formula  space group  system  method  calculated band gap [eV]
ordered Hf₀.₅Zr₀.₅S₀.₂₅Se₁.₇₅  P3m1  (0001) biaxial strain, ε = -1.5%  HSE06  0.7
tantalum pentaiodide  P1̄  under an applied pressure of 6 GPa  rev-vdW-DF2  0.5